DFT results

Calculations on Ba₂CuAgGe₆ in Amm2 with DFT-PBEsol yield an electronic density of states near the Fermi level (within about 0.4 eV) of 0.260 states/eV per atom, a shear modulus (VRH average) of 39.46 GPa, an isotropic Young's modulus in the Voigt–Reuss–Hill (VRH) scheme of 99.06 GPa, a highest Gamma-point phonon wavenumber of the calculated cell of 208.6 cm-1, a formation energy referenced to the I4mm phases of BaCuGe₃ and BaAgGe₃ of -2.830 meV/atom and a Poisson's ratio νH in the Hill approximation of 0.255.
Calculations on LaCuAl in Imm2 with DFT-HSE06 yield an electronic density of states near the Fermi level (within about 0.4 eV) of 0.517 states/eV per atom.
Calculations on FeBe₃ in P4/mmm with DFT-r2SCAN (remark: not the ground state) yield an electronic density of states near the Fermi level (within about 0.4 eV) of 0.344 states/eV per atom, a highest Gamma-point phonon wavenumber of the calculated cell of 617.9 cm-1 and a largest single-site spin moment (m_max) of 1.699 μ_B.
Calculations on Ta₄WCr in P4/mmm with DFT (LDA) yield an electronic density of states near the Fermi level (within about 0.4 eV) of 1.016 states/eV per atom.
Calculations on WMo₂Cr in P4mm with SCAN+rVV10 yield an electronic density of states near the Fermi level (within about 0.4 eV) of 0.554 states/eV per atom.
Calculations on Ba₂In₃Si in Amm2 with DFT-HSE06 yield an electronic density of states near the Fermi level (within about 0.4 eV) of 0.487 states/eV per atom.
With rev-vdW-DF2, we obtain for ZrSnSe2Te2 in Pm an electronic density of states near the Fermi level (within about 0.4 eV) of 0.370 states/eV per atom.
With vdW-DF-cx, we obtain for Ge11C5 in P3m1 an electronic density of states near the Fermi level (within about 0.4 eV) of 0.172 states/eV per atom.
With DFT (LDA), we obtain for Fe₂AlGe in P4/mmm an electronic density of states near the Fermi level (within about 0.4 eV) of 0.886 states/eV per atom and a largest single-site spin moment (m_max) of 0.000 μ_B.
With vdW-DF-cx, we obtain for TaVIr₆Al₄ in I4/mmm (+1.2% uniaxial strain along [001]) an electronic density of states near the Fermi level (within about 0.4 eV) of 0.375 states/eV per atom.
With BLYP, we obtain for Zr₃ScSb₂ in P4̄m2 an electronic density of states near the Fermi level (within about 0.4 eV) of 0.834 states/eV per atom.
Calculations on Cd₆STe₅ in C2/m with DFT-PBEsol yield an electronic density of states near the Fermi level (within about 0.4 eV) of 0.372 states/eV per atom.
With DFT-PBEsol, we obtain for Mo₂WB₆ in R3̄m an electronic density of states near the Fermi level (within about 0.4 eV) of 0.399 states/eV per atom, a shear modulus (VRH average) of 148.1 GPa, an isotropic Young's modulus in the Voigt–Reuss–Hill (VRH) scheme of 384.0 GPa, a Poisson's ratio νH in the Hill approximation of 0.296, a longitudinal sound velocity vl (polycrystalline) of 7.389 km/s and a polycrystalline shear wave velocity of 3.974 km/s.
Calculations on Sn₈PbGe in P4/m with WC (remark: doubtful) yield an electronic density of states near the Fermi level (within about 0.4 eV) of 0.439 states/eV per atom.
With rVV10, we obtain for Zr3WSSe7 in Pm an electronic density of states near the Fermi level (within about 0.4 eV) of 0.467 states/eV per atom.
Calculations on Cu₂VTe₃S in Cm with SCAN+rVV10 yield an electronic density of states near the Fermi level (within about 0.4 eV) of 0.450 states/eV per atom and a formation energy referenced to the P4̄2m phases of Cu₂VS₄ and Cu₂VTe₄ of -15.88 meV/atom.
Calculations on MnC₂ in P6/mmm (on the lattice of MnB2) with DFT-HSE06 yield an electronic density of states near the Fermi level (within about 0.4 eV) of 0.360 states/eV per atom, a highest Gamma-point phonon wavenumber of the calculated cell of 444.5 cm-1 and a largest single-site spin moment (m_max) of 4.021 μ_B.
With DFT-HSE06, we obtain for YPdHgGe₂ in F222 an electronic density of states near the Fermi level (within about 0.4 eV) of 0.204 states/eV per atom.
Calculations on Sr3V2O6 in I4/mmm with DFT-PBEsol yield an electronic density of states near the Fermi level (within about 0.4 eV) of 0.431 states/eV per atom, a spin polarization around the Fermi energy of 43.24 % and a largest single-site spin moment (m_max) of 0.960 μ_B.
Calculations on YCoGe in P4/nmm with DFT-r2SCAN yield an electronic density of states near the Fermi level (within about 0.4 eV) of 0.779 states/eV per atom and a highest Gamma-point phonon wavenumber of the calculated cell of 252.2 cm-1.
With HSE12s, we obtain for MgCuO₂ in Cmme an electronic density of states near the Fermi level (within about 0.4 eV) of 0.177 states/eV per atom.
Calculations on Lu₈Si₅C in I4̄ with DFT (LDA) yield an electronic density of states near the Fermi level (within about 0.4 eV) of 0.398 states/eV per atom.
Calculations on Ti4Ta4SiGe3 in Amm2 with DFT (LDA) yield an electronic density of states near the Fermi level (within about 0.4 eV) of 0.627 states/eV per atom.
Calculations on Zr2Pt2Se7Te in P3m1 (+1% uniaxial strain along [1-100]) with HSE06+D3(BJ) yield an electronic density of states near the Fermi level (within about 0.4 eV) of 0.157 states/eV per atom, an E_strain of 0.835 meV/atom and a uniaxial stress (+ tensile, − compressive) of 1.228 GPa.